Simulation summary

Crystal  Symmetry  System  Theory  BTE-calculated mean phonon thermal conductivity κ$_{ph}$ at 300 K using the r²SCAN functional [W/mK]  Lowest directional κ$_{L}$ at 300 K (r2SCAN, phonon BTE) [W/mK]  κ$_{L}$,max/κ$_{L}$,min at 300 K (r2SCAN, BTE)  Mean phonon Γ/ω at 300 K (r2SCAN BTE) [%]  Relative coherence contribution to the lattice thermal conductivity at 300 K (BTE, r2SCAN) [%]  experiment
orthorhombic barium disilicide  Pnma  temperature: 300  Boltzmann equation in r²SCAN  1.44  1.29  1.24  2.40  7.00  thermal conductivity 1.55 W/(m K) (293 K)